- MgSiO3 in Pbca, +3% shear strain between [010] and [001]: r2SCAN computed E_g (direct) 5.689 eV; vs expt.: unstrained MgSiO3 (enstatite, Pbca): band gap = 8.8 eV (300 K, normal-incidence specular reflectance)
- Mn1 Se8 Ti4 in R-3m: PET-OMat-S (machine-learned potential) G_H 25.63 GPa, Young's modulus (Voigt–Reuss–Hill average) 63.72 GPa, C11 98.58 GPa, C12 21.63 GPa, C13 23.29 GPa, C33 52.82 GPa
- La in I4/mmm: PBEsol electronic density of states near the Fermi level (within about 0.2 eV) 1.947 states/eV per atom, ⟨v_F⟩ 4.049 10⁵ m/s
- Al2 N2 Nb1 V3 in P3m1, biaxial ε_∥ = +3%, (11-20) plane: r2SCAN cell parameter a 2.937 Å, lattice constant c 13.89 Å, crystallographic density D_x 5.378 g/cm3, mean nearest-neighbour distance 2.229 Å, smallest first-neighbour distance of vanadium 2.004 Å, maximum distance from V to its first-shell neighbors 2.048 Å
- FeCo2Ni in I-4m2, +1.6% biaxial strain in the (001) plane, other dimensions held: LDA computed band gap E_g 0.00 eV
- Ag1 Co3 In2 Sn2 in R3m: LDA electronic density of states near the Fermi level (within about 0.2 eV) 0.631 states/eV per atom, DOS spin polarization near E_F 11.36 %, maximum local spin moment 0.483 Bohr magnetons
- MgCu2F8 in I422: PET-MAD-S 1.6 (machine-learned potential) C44 24.59 GPa, isotropic Poisson ratio (VRH) 0.330
- Al1 Ba1 O3 in Pm-3m: r2SCAN isotropic Poisson ratio (VRH) 0.315, longitudinal sound speed in the polycrystalline material 6.402 km s⁻¹, speed of sound (shear waves, polycrystal) 3.325 km s⁻¹, θ_D^el 484.7 K